DFT results

Within r2SCAN, an additional B atom in a-Ti60Ni40 (in one cell, at the most stable site, with nearby atoms Ni 2.12, Ni 2.17, Ti 2.32, Ti 2.39, Ti 2.44, Ti 2.45, Ti 2.53, Ti 2.56, Ti 2.59 Å away, without zero-point energy) (remark: not checked against measurements; a most stable site has a host atom moved to another place, and a lower one may have been missed; a learned potential made the glass) is found to have a minimum solution energy over sites, per atom, relative to α-rhombohedral B of -1.74 eV.